HSE06 gives NaGeBiTe3 (space group P3m1) (+1% uniaxial deformation along [0001]) a mean atomic volume of 31 Å³ per atom.

PBEsol gives FeAu (space group R-3m) (FM ordering) a mean atomic volume of 15 Å³ per atom.